Calculated properties

The (11-20) surface of Ir3Si2 (P-3m1) (4.0 Å film) was studied in HSE06, where its work function equals 5.17 eV.
Within HSE06, a neutral H interstitial in Zn5S4Te (I-4) (30-atom cell) is found to have a theoretical gap between filled and empty levels of 1.361 eV, a net spin moment of the cell of 1 μB and a largest spin moment on one atom of 0.417 μB.